low-density amorphous InGaZnO4 (4.75 g/cm³), O atom (of a hydroxyl; neighbours In at 2.24 Å (which has 6 O), In at 2.25 Å (6 O), In at 2.25 Å (5 O); H at 0.977 Å; 0.98 Å from the defect) at interstitial H (charge +1; as a hydroxyl; nearest metals In at 2.8 Å, In at 2.8 Å, Ga at 2.8 Å, In at 2.9 Å and Ga at 2.9 Å)
functional: r²SCAN with half a core hole
remark: such values missed their lab check; a learned potential made the glass
O K-edge XAS onset shift vs. the same atom in the defect-free structure: 2.54 eV
shift in the center of gravity of the O K-edge absorption relative to the same atom without the defect: 1.52 eV